crystal & symmetry & system & method & remark & result \\
\hline
heavily rhenium-doped β-Ga2O3 (C2/m) with dopants occupying 8.33% of the gallium sites (3.2×10²¹ atoms/cm³) & - & uncharged dopants in a regular array, each next to 6 oxygen atoms, r2SCAN lattice as before doping, SOC ignored & HSE06 on r2SCAN geometries & not checked against measurements & band velocity relative to the undoped band's (corrected for the array's band folding, conduction band, at the level that one electron per dopant would reach) 0.87; spectral weight kept by the unfolded band (conduction band, at the level that one electron per dopant would reach) 72 %; share of the band on Re (conduction band, at the level that one electron per dopant would reach) 14 %; share of the band on the replaced atom before doping (conduction band, at the level that one electron per dopant would reach) 4.1 % \\
amorphous In-Ga-Zn oxide (In:Ga:Zn = 4:1:1) & - & O atom (bonded to 1 In, 1 Ga and 1 Zn; 3.58 Å from the defect) at an O vacancy holding one H (charge +1; as H on metal; the missing O was bonded to 2 In, 1 Ga and 1 Zn; nearest metals Ga at 1.9 Å, In at 2.3 Å, Zn at 2.5 Å, In at 2.7 Å and In at 3.9 Å) & r2SCAN & not checked against measurements; a learned potential made the glass; without the cell's charged background, about 0.2 eV higher per unit of positive charge; with the core hole its sign may differ & initial-state O 1s binding-energy shift (relative to its element's mean in the defect-free film) 0.37 eV; initial-state O 1s binding-energy shift (relative to the same atom without the defect) 0.08 eV \\
reaction Cu(CF3C(O)CC(CF3)O)(vtms)* → Cu(vtms)* + CF3C(O)CC(CF3)O* on Al/Cu-terminated θ-CuAl2(101) & - & vtms: vinyltrimethylsilane, SiC5H12 & harmonic transition-state theory on optB88-vdW//rev-vdW-DF2 & the same calculation in rev-vdW-DF2 missed its lab check on barriers; a bond is so stretched that an adsorbate may be little more than its pieces; the saddle has no imaginary mode on a rigid slab & log10 of the forward rate constant in s⁻¹ (200 °C) 11.5; log10 of the forward rate constant in s⁻¹ (300 °C) 11.6; log10 of the forward rate constant in s⁻¹ (400 °C) 11.7 \\
AlN(000-1) covered with H & - & neutral Y atom on Al's site, H on 75% of the outermost-layer atoms, 1.00 nm² cell & r2SCAN+rVV10 & - & mean length of the Y atom's bonds to the host (in the second atomic layer) 2.20 Å; mean length of the Y atom's bonds to the host (in the sixth atomic layer) 2.32 Å \\
gas-phase dissociation Zr(GeH3)(NMe2)3⁻ → Zr(GeH3)(NMe2)2 + NMe2⁻ & - & - & ωB97M-V//ωB97X-D3(BJ) & not checked against measurements & dissociation energy at 0 K 3.78 eV \\
fluorine-terminated m-ZrO2(-111) with a F surface density of 18.0 nm⁻² & - & reaction Zr* + 4 F* + 2 Sn(acac)2(g) → Zr vacancy + ZrF2(acac)2(g) + 2 SnF(acac)(g) at a top Zr atom (originally bonded to 6 F; already out on the surface, 6.4 Å from its lattice site), rebuilt surface geometry, in-plane cell area 1.33 nm² & r2SCAN+rVV10 & this method missed its lab check on which materials etch; the last uptake includes an O atom's return to its site; the surface has many rebuilt forms, and lower ones may exist; the surface is metastable, as it has a lower form & overall reaction energy per atom removed 1.64 eV \\
perovskite BaTiO3/BaSnO3 (110) superlattice & - & 3 and 1 cation planes in turn, stress-free, space group Pmm2, pseudocubic axes a ≤ b, single domain at 0 K and fixed strain & r2SCAN+rVV10 with PBEsol's Born charges and ε∞ & this method missed its lab check; the cell is polar, so this may be a frozen ferroelectric's response & permittivity between fields of ±1 MV/cm (normal to the layers) 64.6; polarization induced by 1 MV/cm (normal to the layers) 5.63 μC/cm²; energy density stored at 1 MV/cm (normal to the layers) 2.77 J/cm³ \\
the reaction CH2NH2* → CH2NH* + H* on Al/Cu-terminated η2-CuAl(001) (axes b < c < a) & - & - & harmonic transition-state theory on RPBE//rev-vdW-DF2 & - & log10 of the forward rate constant in s⁻¹ (200 °C) 2.0; log10 of the forward rate constant in s⁻¹ (300 °C) 4.0; log10 of the forward rate constant in s⁻¹ (400 °C) 5.4; log10 of the backward rate constant in s⁻¹ (300 °C, per site at unit coverages) 5.2 \\
Pd diffusion along the coincidence interface of Cu(111) with N-terminated WC-type TaN(0001) & - & matched at 4:3 surface cells, rotated by 30°, TaN strained by -0.6% and -0.6% & RPBE & the same calculation in r2SCAN missed its lab check; an idealized interface & energy of the substitutional Pd above the most stable state of Pd there 0.00 eV; energy of the pair of substitutional Pd and a vacancy on Cu sites above the most stable state of Pd there 0.22 eV \\
rutile GeO2 & - & substitutional Ru on the Ge site, charge +1, spin 3/2, about D2h symmetry, nucleus: O with 3 Ge at 1.87 to 1.92 Å, 4.41 Å from the atom with the most spin, mean of 8 alike & PBEsol on HSE06 geometries & not a gapped ground state in this method & isotropic ¹⁷O hyperfine coupling a -0.35 MHz; axial ¹⁷O hyperfine coupling b (A∥ = a + 2b) -0.44 MHz; quadrupole coupling eQVzz/h of ¹⁷O 7.69 MHz; net spin on the atom (in its Voronoi cell) 0.006 electrons \\
CCHCHCC* dissociation into CHCHCC* and C* on the Al/Ru-terminated RuAl(110) surface & - & - & harmonic transition-state theory on r2SCAN+rVV10//rev-vdW-DF2 & the same calculation in rev-vdW-DF2 missed its lab check on barriers; the slab's lower magnetic state isn't used & log10 of the forward rate constant in s⁻¹ (200 °C) -1.2; log10 of the forward rate constant in s⁻¹ (300 °C) 1.4; log10 of the forward rate constant in s⁻¹ (400 °C) 3.2; log10 of the backward rate constant in s⁻¹ (300 °C, per site at unit coverages) 0.4 \\
cubic ordered Ga0.875Al0.125As & F-43m, no. 216 & substitutional Cd on the Al site, atomically ordered alloy & r2SCAN with HSE06 band edges & this method missed its lab check & highest stable charge 0.00 e; lowest stable charge -1 e \\
interstitial O near the interface of Si4O5N2 on Si(001) & - & 0.1 Å into the amorphous Si4O5N2 from interface 1, bonded to 2 Si at charge 0, bonded to 2 Si at charge -2 & HSE06 & one site in one model; its rebonding leaves an atom further out short of a bond; this method missed its lab check & isotropic Si-29 hyperfine coupling of the atom with the most spin (charge state -1) -193.2 MHz \\
ScAl7N8 & Cm & interstitial Ta, an ordered alloy & G₀W₀@r2SCAN + r2SCAN relaxation energies & a lower state may be missing; spin-orbit coupling matters here, and is left out; less sure for a partly filled d or f shell; a charge may not be stable; the host's gap may be too narrow; not converged with the cell's size; not checked against measurements & transition level above valence band (-1/-2) 5.49 eV \\
gaseous NbCl5(NMe3) & - & name: pentachloro(trimethylamine)niobium & ωB97M-V//ωB97X-D3(BJ) & - & Cl 3p share of the orbital emptied by vertical ionization 100 %; root-mean-square radius of the orbital emptied by vertical ionization 2.2 Å \\
Mg diffusion along the Σ19 (331)[1-10] symmetric tilt grain boundary in fcc Al & - & - & r2SCAN & this method missed its lab check; may depend on the cell's width & migration barrier of the Mg interstitial or interstitialcy (along [1-10]) 0.97 eV; migration barrier of the Mg interstitial or interstitialcy (along [11-6]) 1.25 eV \\